Computed values

Task: estimate the PBEsol result for the MgIn2 (10-10) surface (space group P-62m) (19.4 Å film).
Answer: N(E) within ~0.2 eV of EF 0.511 states/eV per atom

Task: estimate the r²SCAN+SOC result for the (100) surface of Y2Pd2In (space group P4/mbm) (3.8 Å film) (remark: doubtful).
Answer: N(E) within ~0.2 eV of EF 0.696 states/eV per atom

Q: What does PBEsol give for a thin film exposing the (010) face of Mg2PtAg3O6 (about 14 Å thick ({11-20} on the underlying hexagonal axes), with Sr for the outermost Mg)?
A: The N(E) within ~0.2 eV of EF is 0.572 states/eV per atom.

Task: estimate the r2SCAN result for the YGa3Al2 (10-10) surface (space group P-3m1) (15.7 Å film).
Answer: N(E) within ~0.2 eV of EF 0.316 states/eV per atom

Q: What does PBEsol give for the Zr3Au2Zn4 (001) surface (space group C2/m) (14.0 Å film)?
A: The N(E) within ~0.2 eV of EF is 0.623 states/eV per atom.

Q: What does r²SCAN+rVV10 give for the (100) surface of BaPdAlSi2 (space group I-4m2) (4.3 Å film)?
A: The N(E) within ~0.2 eV of EF is 0.288 states/eV per atom.

Q: What does r2SCAN give for the (110) surface of HfZr4C4N (space group I4/mmm) (9.3 Å film)?
A: The N(E) within ~0.2 eV of EF is 0.157 states/eV per atom.

Q: What does LDA give for the (100) surface of CaNiAsN (space group P4/nmm) (7.3 Å film)?
A: The N(E) within ~0.2 eV of EF is 0.528 states/eV per atom.

Task: estimate the r²SCAN+SOC result for the Nb4InC2P (11-20) surface (space group P-6m2) (8.0 Å film).
Answer: N(E) within ~0.2 eV of EF 0.603 states/eV per atom

Q: What does HISS give for the ScZr4In (010) surface (space group Cmmm) (7.1 Å film)?
A: The N(E) within ~0.2 eV of EF is 1.677 states/eV per atom.

Task: estimate the r2SCAN result for NbAu4 (space group I4/mmm).
Answer: N(E) within ~0.2 eV of EF 0.475 states/eV per atom

Q: What does PBEsol give for the Ba4SrZn5 (110) surface (space group P4/mmm) (11.2 Å film)?
A: The N(E) within ~0.2 eV of EF is 0.897 states/eV per atom.

Task: estimate the PBEsol result for V4CrCo (space group P4/mmm).
Answer: N(E) within ~0.2 eV of EF 0.904 states/eV per atom, polycrystalline shear modulus in the Voigt-Reuss-Hill approximation 68.79 GPa, Hill-averaged Young's modulus 187.6 GPa, elastic stiffness constant C11 349.5 GPa, elastic stiffness constant C12 191.1 GPa and elastic stiffness constant C13 155.5 GPa

Task: estimate the WC result for Rh2Cu2Zn3 (space group R-3m).
Answer: N(E) within ~0.2 eV of EF 0.444 states/eV per atom

Q: What does r²SCAN+SOC give for the Pt5Cu (110) surface (space group P4/mmm) (5.8 Å film) (remark: doubtful)?
A: The N(E) within ~0.2 eV of EF is 1.359 states/eV per atom.

Task: estimate the HISS result for Ca2Pd6Si (space group R-3m).
Answer: N(E) within ~0.2 eV of EF 0.211 states/eV per atom

Q: What does PBEsol give for a thin film exposing the (010) face of Ca6Pt5Ag (about 7 Å thick ({110} on the underlying cubic axes)) (remark: doubtful)?
A: The N(E) within ~0.2 eV of EF is 0.275 states/eV per atom.

Task: estimate the HSE06 result for the EuCuOSe (100) surface (space group P4/nmm) (7.8 Å film).
Answer: N(E) within ~0.2 eV of EF 0.359 states/eV per atom, near-EF spin polarization 71.71 % and maximum local spin moment 6.109 Bohr magnetons

Q: What does HSE06 give for a thin film exposing the (001) face of ZrTiSi (about 7 Å thick (on the ordered crystal's own axes), with Nb for the outermost Zr)?
A: The N(E) within ~0.2 eV of EF is 0.496 states/eV per atom.

Task: estimate the r2SCAN result for a thin film exposing the (10-11) face of Ta6Al7 (about 13 Å thick).
Answer: N(E) within ~0.2 eV of EF 0.595 states/eV per atom

Q: What does TM give for the (10-10) surface of IrCo (space group P-3m1) (9.2 Å film)?
A: The N(E) within ~0.2 eV of EF is 1.249 states/eV per atom, the near-EF spin polarization is -15.45 % and the maximum local spin moment is 1.931 Bohr magnetons.

Task: estimate the HSE03 result for the PuNiC2 (010) surface (space group Amm2) (4.5 Å film).
Answer: N(E) within ~0.2 eV of EF 0.175 states/eV per atom, near-EF spin polarization 21.90 % and maximum local spin moment 4.488 Bohr magnetons

Task: estimate the r²SCAN+rVV10 result for the Fe2CoPt3 (110) surface (space group P2/m) (9.2 Å film).
Answer: N(E) within ~0.2 eV of EF 0.608 states/eV per atom, near-EF spin polarization -55.51 % and maximum local spin moment 3.450 Bohr magnetons

Task: estimate the LDA result for the (110) surface of La4AgAl (space group P4/mmm) (10.9 Å film).
Answer: N(E) within ~0.2 eV of EF 1.271 states/eV per atom